DFT results

At the r2SCAN+rVV10 level, Na$_3$TaTe$_4$ (No. 217) shows a static dielectric constant of 14.1.
According to r2SCAN+D4, NbCO$_4$ (No. 35) has a static dielectric constant of 17.8.
At the r²SCAN level, BaBeGeO$_4$ (No. 82) shows a static dielectric constant of 9.0.
According to r²SCAN, Dy3WO6(BO3) (P63) has a static dielectric constant of 14.8.
At the r²SCAN level, KNO3 (P63mc) shows a static dielectric constant of 4.3. Experiment gives KNO3 (Pnma) a static permittivity of 5 (298 K, at 60 MHz).
At the r2SCAN+rVV10 level, lucabindiite (KAs$_4$O$_6$Cl) shows a static dielectric constant of 11.7.
According to r²SCAN, Na$_2$Sr(CO$_3$)$_2$ (No. 1) has a static dielectric constant of 6.8.
At the r2SCAN+rVV10 level, CsScSe$_2$ (No. 166) shows a static dielectric constant of 13.7.
According to r²SCAN, Ba$_2$NdSbO$_6$ (No. 148) has a static dielectric constant of 22.2.
At the r2SCAN+rVV10 level, defect chalcopyrite HgGa$_2$Se$_4$ (No. 82) shows a static dielectric constant of 12.3.
At the r²SCAN level, Na$_2$Ca(CO$_3$)$_2$ (No. 148) shows a static dielectric constant of 6.8.
According to r²SCAN, PmTaO$_4$ (No. 13) has a static dielectric constant of 15.0.
According to r²SCAN, CsNaAc$_2$O$_4$ (No. 194) has a static dielectric constant of 20.4.
According to r2SCAN+rVV10, TiSiSe$_4$ (No. 12) has a static dielectric constant of 19.3.
At the r2SCAN+rVV10 level, K2NiF4-type Rb$_2$ZnF$_4$ shows a static dielectric constant of 6.2.
At the r²SCAN level, scheelite-type CaWO$_4$ shows a static dielectric constant of 10.3. Measurements on it find a static permittivity of 10 (ceramic, microwave frequency).
At the r2SCAN+rVV10 level, InPS$_4$ (No. 82) shows a static dielectric constant of 8.7.
According to r2SCAN+rVV10, Cu2ZnSiSe4 (Pc) has a static dielectric constant of 9.9.
According to r2SCAN+rVV10, Ge$_7$SiAs$_8$Se$_8$ (No. 43) has a static dielectric constant of 10.7.
At the HSE06 level, PbBiHg$_2$F$_7$ (No. 1) shows a static dielectric constant of 14.4.
At the r²SCAN level, TlUVO$_6$ (No. 14) shows a static dielectric constant of 18.4.
At the r²SCAN level, Cs$_8$Ta$_7$SbF$_{48}$ (No. 148) shows a static dielectric constant of 5.6.
At the r2SCAN+rVV10 level, LuIn$_4$P$_5$S$_{20}$ (No. 5) shows a static dielectric constant of 9.2.
At the r²SCAN level, AlAsO$_3$ (No. 62) shows a static dielectric constant of 21.1.
At the r²SCAN level, WRe$_2$Se$_4$ (No. 2) shows a static dielectric constant of 11.9.
At the r²SCAN level, AlRhO$_3$ (No. 194) shows a static dielectric constant of 9.8.
At the r2SCAN+rVV10 level, half-Heusler LiMgBi (No. 216) shows a static dielectric constant of 14.3.
At the r2SCAN+rVV10 level, Ba$_2$HgO$_3$ (No. 166) shows a static dielectric constant of 14.6.
According to r²SCAN, K$_2$Zn$_3$O$_4$ (No. 15) has a static dielectric constant of 9.7.
At the r²SCAN level, NaAlSiS4 (I-4) shows a static dielectric constant of 6.0.
At the r²SCAN level, LiNbPtZn (No. 216) shows a static dielectric constant of 35.0.
According to r²SCAN, Rb2NaBiF6 (P21/c) has a static dielectric constant of 9.0.